DFT-r2SCAN predicts that a (10-13) slab of OTi3 in P63/mmc has an electron work function of 3.92 eV.
DFT-r2SCAN predicts that a (01-18) slab of CoFe3Ti4 in R-3m has an electron work function of 4.54 eV.
DFT-r2SCAN gives a (001) slab of SbTeZn in Pnma an electron work function of 5.21 eV.
DFT-r2SCAN predicts that the (201) surface of LaPd2Ge in Pnma has an electron work function of 3.65 eV.